Simulation summary

Sn6O5Se (space group Amm2)
functional: rev-vdW-DF2
theoretical density: 6.078 g/cm3
average distance from each atom to its closest neighbor: 2.225 Å
cell length a: 10.72 Å
b lattice parameter: 3.561 Å
cell length c: 12.47 Å
average distance from the O site to its 5 nearest neighbors: 2.455 Å

Co2NiCu intermetallic (space group I4/mmm)
functional: DFT (PBEsol)
theoretical density: 9.379 g/cm3
average distance from each atom to its closest neighbor: 2.426 Å
cell length a: 3.431 Å
cell length c: 7.223 Å
average distance from the Cu site to its 12 nearest neighbors: 2.469 Å

antifluorite Na2Se (space group Fm-3m), uniaxial [001] strain of +1%
functional: DFT (PBE)
theoretical density: 2.583 g/cm3
average distance from each atom to its closest neighbor: 2.966 Å
minimum distance from Se to its nearest neighbors: 2.966 Å
maximum distance from Se to its first-shell neighbors: 2.966 Å
mean transverse strain ε_trans: -0.241 %
experiment: unstrained Na2Se (C1, Fm-3m): density = 2.625 g/cm³

barium niobium lead oxide (Ba2NbPbO6) (space group P4/mmm)
functional: DFT (PBEsol)
theoretical density: 7.280 g/cm3
average distance from each atom to its closest neighbor: 2.230 Å
cell length a: 4.219 Å
cell length c: 8.594 Å
average distance from the Ba site to its 12 nearest neighbors: 3.005 Å

Fe3AlSi (space group Pm-3m)
functional: DFT (PBEsol)
theoretical density: 5.270 g/cm3
average distance from each atom to its closest neighbor: 2.233 Å
cell length a: 4.124 Å
average distance from the Si site to its 6 nearest neighbors: 2.062 Å

zinc-blende CdTe (space group F-43m), uniaxial [110] strain of +2.4%
functional: DFT (r2SCAN)
theoretical density: 5.612 g/cm3
average distance from each atom to its closest neighbor: 2.842 Å
minimum distance from Cd to its nearest neighbors: 2.842 Å
maximum distance from Cd to its first-shell neighbors: 2.853 Å
mean transverse strain ε_trans: -0.820 %
experiment: unstrained CdTe (cubic, F-43m): density = 5.87 g/cm³ (300 K)

SiGe (space group P63/mmc)
functional: DFT (PBE)
theoretical density: 4.572 g/cm3
average distance from each atom to its closest neighbor: 2.636 Å
cell length a: 3.781 Å
cell length c: 5.909 Å
minimum Si–neighbor distance d_min: 2.636 Å

LiAsSe2 (space group P4/mmm)
functional: DFT (PBEsol)
theoretical density: 5.185 g/cm3
average distance from each atom to its closest neighbor: 2.629 Å
cell length a: 3.821 Å
cell length c: 5.258 Å
minimum Li–neighbor distance d_min: 2.629 Å

ideal β-cristobalite GeO2
functional: DFT (LDA)
theoretical density: 2.827 g/cm3
average distance from each atom to its closest neighbor: 1.709 Å
cell length a: 7.893 Å
average distance from the Ge site to its 4 nearest neighbors: 1.709 Å
experiment: GeO2 (phase not stated): density = 4.28 g/cm³

Pb3Hg2S3Se2 (space group R3m)
functional: DFT (PBE)
theoretical density: 8.212 g/cm3
average distance from each atom to its closest neighbor: 2.924 Å
cell length a: 4.193 Å
cell length c: 50.87 Å
average distance from the Hg site to its 6 nearest neighbors: 2.868 Å

Ni2NBr (space group P-4m2)
functional: DFT (PBEsol)
theoretical density: 6.034 g/cm3
average distance from each atom to its closest neighbor: 1.992 Å
cell length a: 3.226 Å
cell length c: 5.587 Å
average distance from the Br site to its 4 nearest neighbors: 2.563 Å

w-BAs
functional: DFT (PBEsol)
theoretical density: 5.239 g/cm3
average distance from each atom to its closest neighbor: 2.062 Å
cell length a: 3.359 Å
cell length c: 5.561 Å
minimum B–neighbor distance d_min: 2.062 Å
experiment: BAs (F-43m): density = 5.22 g/cm³